Calculated properties

the gas-phase dissociation SiBr2I2⁺ (rearranged) → SiBrI2 + Br⁺
functional: ωB97M-V//ωB97X-D3(BJ)
remark: not checked against measurements
dissociation energy at 0 K: 6.00 eV

cleavage of bromine from surface-bound SiHBr2, with SiHBr and Br both staying adsorbed, on C54-TiSi2(111) terminated by silicon
functional: harmonic transition-state theory on RPBE//rev-vdW-DF2
remark: the saddle has no imaginary mode on a rigid slab
log10 of the forward rate constant in s⁻¹ (200 °C): 12.2
log10 of the forward rate constant in s⁻¹ (300 °C): 12.3
log10 of the forward rate constant in s⁻¹ (400 °C): 12.3
log10 of the backward rate constant in s⁻¹ (300 °C, per site at unit coverages): 10.3

atomic Si adsorbed on Si-terminated ZrSi2(021) (axes c < a < b)
functional: r²SCAN+rVV10//rev-vdW-DF2
remark: the same calculation in rev-vdW-DF2 missed its lab check
formation energy (against SiH4(g) and H2(g)): -0.41 eV

the reactant complex of the gas-phase protolysis SiH2Cl2 + N2H4 → SiHCl2NHNH2 + H2, singlet
functional: ωB97X-D3(BJ)
entropy at 298 K and 1 bar relative to the separated reactants: -147.7 J/(mol K)
total Hirshfeld charge on the first reactant's atoms: -0.21 e

O vacancy near the a-HfO2/monolayer-WS2 interface, site in the amorphous HfO2 film, 6.1 Å off interface 1, CN = 3 (Hf)
functional: HISS
remark: one site in one model; includes a wider rearrangement of the stack; not converged with the cell's size; a lower structure may be missing; the same calculation in HSE06 missed its lab check
effective correlation energy U (charge +1): 0.01 eV

amorphous In-Ga-Zn oxide (In:Ga:Zn = 3:2:1), Ga atom (bonded to 4 O at 1.81 to 1.94 Å), defect-free, quenched sample 2
functional: HSE06 on r²SCAN geometries
remark: such values missed their lab check; a learned potential made the glass
quadrupole coupling C_Q of ⁷¹Ga: 27.4 MHz

2H⁺/2e⁻ reduction of [SnF2(OH)3(H2O)]⁻ to [SnF2(OH)]⁻ and 3 H2O in water
functional: ωB97M-V/SMD//B3LYP-D4 with no outer waters
remark: this method missed its lab check; the method's mean absolute error on like measurements is 0.49 V
standard reduction potential vs SHE: 0.31 V

Cl dopant at the O site of amorphous In-Ga-O with cation ratio In:Ga = 1:2, O site, pre-defect bonds 1.94/1.97 Å to Ga and 2.19 Å to In, EF = EC, vs. ½Cl2 and ½O2
functional: r2SCAN meta-GGA
remark: a learned potential made the glass; not checked against measurements; one site in one model; includes a lasting rearrangement of the glass
formation energy (charge -1): 3.09 eV

2×1-reconstructed Si(001), otherwise H-terminated, reaction Cl* + H* → HCl(g) (recombinative desorption; both atoms leave one Si atom) with both atoms from the first of two neighbouring top atoms that aren't dimerised (SiH-Cl and SiH-H), 2.36 nm² slab cell
functional: transition-state theory on RPBE//r²SCAN+rVV10
remark: r2SCAN+rVV10 missed its lab check on barriers
log10 of the rate constant of crossing the barrier in s⁻¹ (400 °C): -3.0
log10 of the rate constant of crossing the barrier in s⁻¹ (600 °C): 0.9
log10 of the rate constant of crossing the barrier in s⁻¹ (800 °C): 3.3
log10 of the rate constant of crossing the barrier in s⁻¹ (1000 °C): 5.0

bare Al(111), surface Al atom (bonded to 6 Al, and to Cl and Ti of the adsorbate; 0.3 Å above the adsorbate-free surface's top heavy atom; one of 2 alike) beside intact adsorbed TiCl4, coverage 0.91 per nm²
functional: r²SCAN on r²SCAN+rVV10 geometries
Bader charge of Al (ground state): 0.67 e
Bader charge of Al (with the core hole, counting its charge): -0.54 e

gas-phase silylation reaction ZnCl2 + SiHCl3 → Zn(SiCl3)Cl + HCl
functional: transition-state theory with Eckart tunneling on ωB97M-V//ωB97X-D3(BJ)
remark: not checked against measurements
log10 of the rate constant in cm³ molecule⁻¹ s⁻¹ (100 °C, high-pressure limit): -38.6
log10 of the rate constant in cm³ molecule⁻¹ s⁻¹ (200 °C, high-pressure limit): -33.1
log10 of the rate constant in cm³ molecule⁻¹ s⁻¹ (300 °C, high-pressure limit): -29.5
log10 of the rate constant in cm³ molecule⁻¹ s⁻¹ (400 °C, high-pressure limit): -27.0

baddeleyite (ZrO2), C at the O position (CO), charge +3, spin 1/2, on the O site with 3 Zr at a mean 2.09 Å, about C1 symmetry, nucleus: Zr with 6 O at 2.06 to 2.21 Å and 1 C at 2.33 Å, 2.33 Å from the atom with the most spin
functional: r²SCAN on HSE06 geometries
remark: the isotropic part lacks core polarization; in a test radical the isotropic part was over 25% off the all-electron value
axial ⁹¹Zr hyperfine coupling b (A∥ = a + 2b): -11.2 MHz

Ru(0001) surface reaction step RuCl(CO)3(s) + AlH3Cl(s) → RuHCl(CO)3(s) + AlH2Cl(s), with (s) denoting an adsorbed surface species
functional: harmonic transition-state theory on r²SCAN+rVV10//rev-vdW-DF2
remark: the same calculation in rev-vdW-DF2 missed its lab check on barriers; only an estimate, as no saddle converged
log10 of the forward rate constant in s⁻¹ (200 °C, per site at unit coverages): -0.6
log10 of the forward rate constant in s⁻¹ (300 °C, per site at unit coverages): 1.9
log10 of the forward rate constant in s⁻¹ (400 °C, per site at unit coverages): 3.6

Cu_i in amorphous HfO2, defect charge -1, EF at mid-gap, mean over cells (lowest-energy site in each)
functional: DD-PBE0 on r²SCAN geometries
remark: not checked against measurements; a learned potential made the glass; charge or spin leaves the guest in some cells; the glass settled further in some cells
solution energy (against a free Cu atom): 0.40 eV

amorphous multicomponent oxide with In, Ga and Zn cations in a mole ratio of 2:3:1, O atom (bonded to 2 In and 2 Zn at 1.97 to 2.09 Å), quenched structure 1, no defects
functional: HSE06 on r²SCAN geometries
remark: such values missed their lab check; a learned potential made the glass
quadrupole coupling C_Q of ¹⁷O: 2.90 MHz

Si_C near the interface of SiO2 with the polar (0001) and (000-1) faces of 4H-SiC, 3.8 Å into the 4H-SiC from interface 1, the Si face, (0001), of 4H-SiC against SiO2, at a site bonded to 4 Si, Fermi level at the VBM of 4H-SiC, against Si and graphite
functional: HSE06 hybrid DFT
remark: one site in one model; not checked against measurements
formation energy (charge +2): 3.54 eV
formation energy (charge +1): 3.26 eV
formation energy (charge 0): 3.50 eV

dissociation of gaseous TiO(OH)2⁺ into Ti(OH)2 and O⁺
functional: ωB97M-V//ωB97X-D3(BJ)
remark: not checked against measurements
dissociation energy at 0 K: 10.26 eV

crystalline silicon (Fd-3m) with 9.2×10²⁰ cm⁻³ of gallium impurities occupying 1.85% of the lattice sites, periodic dopants in charge state q = 0, undoped lattice parameters from r2SCAN, w/o SOC
functional: TASK on r²SCAN geometries
remark: not checked against measurements
shift on doping of the lowest level into which the valence band edge splits: -0.705 eV
spectral weight of the lowest level into which the valence band edge splits: 8 %
shift on doping of the second-lowest level into which the valence band edge splits: 0.183 eV
spectral weight of the second-lowest level into which the valence band edge splits: 91 %

amorphous MgSiO3, one H2 molecule, at one cell's lowest site, centred 2.13 Å from the nearest atom of the undisturbed glass, closest contact H to Mg 2.09 Å
functional: PBE0-D3(BJ) on r²SCAN+rVV10 geometries
remark: not checked against measurements; a learned potential made the glass
solution energy (from the free gas, negative if bound): -0.13 eV

Mo(110) with half a monolayer of O adsorbed at three-fold hollows in a (2×1) pattern, O atom (in Cl3MoO; bonded to Mo) of reacted MoOCl4 (split into Cl3MoO (on Mo and O) and Cl (on Mo)), 0.89 nm⁻² coverage
functional: r²SCAN+rVV10
remark: other products may be lower
bond length O-Mo: 1.65 Å
height above the adsorbate-free surface's top heavy atom: 2.9 Å

Au2Al [Pnma], at the r2SCAN equilibrium geometry, lattice constants ordered b < a < c
functional: HSE06 + Boltzmann transport with a constant relaxation time
remark: the same calculation in r2SCAN missed its lab check on Hall coefficients for a constant mean free path
ordinary weak-field Hall coefficient at 295 K (negative if electron-like) (field along a): 1.17 ×10⁻¹⁰ m³/C
ordinary weak-field Hall coefficient at 295 K (negative if electron-like) (field along b): 0.738 ×10⁻¹⁰ m³/C
ordinary weak-field Hall coefficient at 295 K (negative if electron-like) (field along c): 2.74 ×10⁻¹⁰ m³/C
ordinary weak-field Hall coefficient at 295 K (negative if electron-like) (averaged over directions): 1.55 ×10⁻¹⁰ m³/C

indium gallium oxide (amorphous, 1 In per 1 Ga), In atom (with a share of the trapped electrons; neighbours O at 2.12, 2.14 and 2.16 Å; H at 2.11 Å; nearest metal In at 2.83 Å; 2.11 Å from the defect) at an O vacancy holding one H (charge -1; as H on metal; the missing O was bonded to 2 In and 1 Ga; nearest metals Ga at 1.7 Å, In at 2.3 Å, In at 2.4 Å, Ga at 3.1 Å and In at 3.2 Å)
functional: LAK on r²SCAN geometries
remark: such values missed their lab check, which had only other elements; a learned potential made the glass; metals trap two of the electrons, and in HSE06 such forms are almost never as stable as charge +1; the sign means little, as η is near 1
quadrupole coupling C_Q of ¹¹⁵In: -278 MHz
field-gradient asymmetry η: 0.96

beta-Si3N4 [P6_3/m], Y at the Si position (YSi), charge +1, spin 1, about Cs symmetry, nucleus: Si with 4 N at 1.73 to 1.75 Å, 3.32 Å from the atom with the most spin, mean of 2 alike
functional: HSE06 hybrid DFT
remark: the isotropic part lacks core polarization
isotropic ²⁹Si hyperfine coupling a: 2.96 MHz
axial ²⁹Si hyperfine coupling b (A∥ = a + 2b): -0.43 MHz

BN [F-43m], Ca solute atom at an B lattice site, coherent TB on (111),, rotation twin, q = -1
functional: r2SCAN meta-GGA
Bader charge of Ca (on the site nearest the fault plane): 1.30 e
distance from Ca to its nearest atom (on the site nearest the fault plane): 1.952 Å
Bader charge of Ca (far from the fault): 1.30 e
distance from Ca to its nearest atom (far from the fault): 1.953 Å